DFT results

## LiP3Si2 (#44)
r²SCAN results
E_f: -0.38 eV/atom

## GeK2Se4Zr (#121)
r²SCAN results
E_f: -1.17 eV/atom

## GeO7TeTh (#160), no spin
r²SCAN results
E_f: -1.98 eV/atom

## hafnium chromium silicide (HfCrSi) (#62)
r²SCAN results
E_f: -0.60 eV/atom

## O3RbTeTl (#14)
r2SCAN+rVV10 results
E_f: -1.32 eV/atom

## CO4Th (#187)
r2SCAN+rVV10 results
E_f: -2.75 eV/atom

## antiperovskite AuORb3
HSE06 results
E_f: -0.62 eV/atom

## lithium lutetium telluride (LiLu2Te3) (#71)
r2SCAN+rVV10 results
E_f: -1.40 eV/atom

## cesium bismuth bromide (Cs3BiBr6) (#15)
r2SCAN+rVV10 results
E_f: -1.62 eV/atom

## sodium silver antimonide (Na2AgSb) (#63)
r2SCAN+rVV10 results
E_f: -0.42 eV/atom

## intermetallic TaVAl6 (#65)
r²SCAN results
E_f: -0.34 eV/atom

## C6PdSiSr2 (#187)
PBEsol results
E_f: -0.34 eV/atom

## beryllium gallium oxide (BeGa2O4) (#122)
r²SCAN results
E_f: -2.30 eV/atom

## rubidium gold hydride (RbAuH2) (#194)
PBEsol results
E_f: -0.19 eV/atom

## CNTh (#12)
r2SCAN+rVV10 results
E_f: -1.16 eV/atom

## potassium aluminum titanium oxide (KAlTiO4) (#82)
r²SCAN results
E_f: -3.04 eV/atom

## BaSiN2 (I-42d)
r²SCAN results
E_f: -1.26 eV/atom

## GeLi8O6 (#8)
r²SCAN results
E_f: -2.04 eV/atom

## BiFPo (#166)
vdW-DF-cx results
E_f: -1.07 eV/atom

## nickel zirconium telluride (NiZrTe5) (#63)
r2SCAN+rVV10 results
E_f: -0.52 eV/atom

## BHf2N (#166)
r²SCAN results
E_f: -1.33 eV/atom

## Au3P5Si3 (#8)
r2SCAN+rVV10 results
E_f: -0.12 eV/atom

## rock salt HPd
r2SCAN+rVV10 results
E_f: -0.08 eV/atom

## ordered GeTe0.5Se0.5 (#160)
rev-vdW-DF2 results
E_f: -0.16 eV/atom

## Br2O2W (#42)
optB86b-vdW results
E_f: -1.49 eV/atom
lab value: Br2O2W (phase not stated): formation enthalpy -170.3 kcal/mol (298 K)

## GeS4Sr2 (#4)
r2SCAN+rVV10 results
E_f: -1.66 eV/atom

## Tl2Sr2(CO3)3 (I213)
r²SCAN results
E_f: -1.97 eV/atom

## potassium iridium sulfide (KIrS2) (#166)
r²SCAN results
E_f: -0.88 eV/atom

## intermetallic PdCu2Cd (#123)
r²SCAN results
E_f: -0.15 eV/atom

## sodium manganese phosphide (NaMnP) (#129)
r²SCAN results
E_f: -0.71 eV/atom

## AsCsH2O4 (#43)
r²SCAN results
E_f: -1.47 eV/atom

## lanthanum silver silicide (LaAgSi2) (#63)
r²SCAN results
E_f: -0.57 eV/atom